bixbyite In2O3 in Ia-3, Al on In's site next to N on O's site, charge 0, spin 1/2, on the In site with 6 O at a mean 2.18 Å, about C1 symmetry, nucleus: In with 1 N at 2.16 Å and 5 O at 2.16 to 2.24 Å, 2.16 Å from the atom with the most spin by r2SCAN on HSE06 geometries => quadrupole coupling eQVzz/h of ¹¹⁵In -169 MHz, net spin on the atom (in its Voronoi cell) -0.007 electrons
amorphous InGaZnO4 cooled from the melt at 3 K/ps, O atom (bonded to 2 In, 1 Ga and 1 Zn; 3.98 Å from the defect) at interstitial H (charge +1; as a hydroxyl; nearest metals Ga at 2.3 Å, Ga at 2.6 Å, In at 2.8 Å, Zn at 2.9 Å and In at 3.0 Å) by LAK on r2SCAN geometries (remark: such values missed their lab check; a learned potential made the glass; includes a lasting rearrangement of the glass) => quadrupole coupling C_Q of ¹⁷O 3.29 MHz
SrTiO3 in the perovskite structure with 1 Na and 1 Nb substituting for Sr and Ti, respectively, per 8 f.u., Cm (No. 8), single SQS cell at zero stress, a ≤ b ≤ c in the pseudocubic setting by DFT-PBEsol (remark: the same calculation in PBEsol on the r2SCAN+rVV10 structure missed its lab check) => optical permittivity along a 5.95, optical permittivity along b 6.00, optical permittivity along c 6.00
amorphous In-Zn oxide (In:Zn = 1:5), Zn atom (bonded to 4 O at 1.92 to 2.09 Å), defect-free, quenched sample 3 by DFT (r2SCAN) (remark: such values missed their lab check; a learned potential made the glass) => quadrupole coupling C_Q of ⁶⁷Zn -20.9 MHz, field-gradient asymmetry η 0.80
amorphous In-Zn oxide (In:Zn = 1:2), O atom (bonded to 2 In and 3 Zn; 3.57 Å from the defect) at interstitial H (charge -1; as a hydroxyl; nearest metals Zn at 2.4 Å, Zn at 2.4 Å, Zn at 2.4 Å, Zn at 2.4 Å and In at 2.5 Å) by DFT (r2SCAN) (remark: such values missed their lab check; a learned potential made the glass; it may ionize in a larger cell; metals trap two of the electrons, and in HSE06 such forms are almost never as stable as charge +1) => quadrupole coupling C_Q of ¹⁷O 2.78 MHz, field-gradient asymmetry η 0.76
ZrN (zirconium nitride) in No. 225, vacancy-mediated migration of La, substituting for Zr, as a complex with a vacant Zr site by DFT (r2SCAN) (remark: not checked against measurements; activation energies built on it missed their lab check) => migration barrier (in all three dimensions) 4.19 eV, top of the highest hop in which the guest moves (above the lowest guest-vacancy pair) 3.20 eV
aqueous Si–Ge oxidation reaction between H2O2 and the Si(GeH3)(SiH3)(OH)–GeH3 molecular cluster model of SiGe, explicit solvation by 3 extra waters, 1 molar etchant, oxidation in more than one elementary step by LC-ωPBE-D3(BJ)/SMD//B3LYP-D4 (remark: this method missed its lab check; the change with temperature is unreliable; ωB97M-V's barriers for Ge and SiGe are far above those from measured etch rates) => log10 of the Eyring rate per bond in s⁻¹ (80 °C, 1 mol/L of etchant) -5.0
Ga7AlAs8 (gallium aluminum arsenide) in No. 216, P on the Ga site, ordered-alloy cell, site 4a, As coordination number 4, mean interatomic distance to these As atoms 2.46 Å by DD-RSH-CAM (remark: spin-orbit coupling matters here, and is left out) => transition level above valence band (+2/+1) 0.75 eV, transition level below conduction band (+2/+1) 0.96 eV, transition level above valence band (+1/0) 1.07 eV, transition level below conduction band (+1/0) 0.64 eV